Computed values

1. hexagonal Ge3 La5 in P6_3/mcm, (10-10) surface plane, terminated by Ge over La: r2SCAN mean tensile surface stress (τ11 + τ22)/2 1.4 N/m
2. Sr3Fe2O8 in C2/m, (110) surface, ending in half a plane of Sr over Sr and O: r2SCAN mean tensile surface stress (τ11 + τ22)/2 0.1 N/m
3. orthorhombic Hg4 S1 Se3 in Pmn2_1, (010) surface plane, terminated by Hg2SeS over Hg2Se2: r2SCAN+rVV10 mean tensile surface stress (τ11 + τ22)/2 0.2 N/m
4. monoclinic In3 S5 Tl1 in C2/m, (001) surface plane, terminated by half a layer of In over S: r2SCAN mean tensile surface stress (τ11 + τ22)/2 -0.6 N/m
5. tetragonal Cu1 Ga4 In1 Se8 in P-42m, (103) surface plane, terminated by half a layer of CuIn over 2 Se: r2SCAN+rVV10 mean tensile surface stress (τ11 + τ22)/2 0.2 N/m
6. orthorhombic S3 Y2 in Pnma, (001) surface plane, terminated by Y over S: r2SCAN mean tensile surface stress (τ11 + τ22)/2 -1.2 N/m
7. Sr2YIrO6 in P21/c, (010) surface, ending in O over O and Sr: r2SCAN mean tensile surface stress (τ11 + τ22)/2 -0.3 N/m
8. orthorhombic Pd1 Sb1 Zr1 in Pnma, (001) surface plane, terminated by Pd over Sb: r2SCAN mean tensile surface stress (τ11 + τ22)/2 1.7 N/m
9. BaBi2Ta2O9 in I4/mmm, (101) surface, ending in half a plane of O over TaO, O and O: r2SCAN mean tensile surface stress (τ11 + τ22)/2 -1.9 N/m
10. tetragonal Mn2 Ru1 V3 in P4/mmm, (100) surface plane, terminated by half a layer of V over Mn2Ru: r2SCAN mean tensile surface stress (τ11 + τ22)/2 1.5 N/m
11. YZnPO in R-3m, (0001) surface, ending in Zn over P: r2SCAN mean tensile surface stress (τ11 + τ22)/2 -0.1 N/m
12. cubic B6 Co20 V3 in Fm-3m, (111) surface plane, terminated by 3 Co over 3 Co and 3 B: r2SCAN mean tensile surface stress (τ11 + τ22)/2 1.8 N/m
13. rhombohedral Se1 Te2 in R3m, (11-20) surface plane, terminated by half a layer of Se1 Te2 over Se1 Te2: r2SCAN+rVV10 mean tensile surface stress (τ11 + τ22)/2 0.1 N/m
14. hexagonal Ba1 Pd5 in P6/mmm, (0001) surface plane, terminated by half a layer of BaPd2 over 3 Pd: r2SCAN mean tensile surface stress (τ11 + τ22)/2 1.7 N/m
15. monoclinic Mn1 Te5 Zn4 in Cm, (010) surface plane, terminated by Mn1 Te5 Zn4 over Mn1 Te5 Zn4: r2SCAN+rVV10 mean tensile surface stress (τ11 + τ22)/2 0.3 N/m
16. monoclinic P5 Se1 Y6 in C2/m, (10-1) surface plane, terminated by P5 Se1 Y6 over P5 Se1 Y6: r2SCAN mean tensile surface stress (τ11 + τ22)/2 1.5 N/m